DFT results

[HSE06] gold aluminum silicide (AuAl4Si) (#123): V/N = 18.1 Å³ per atom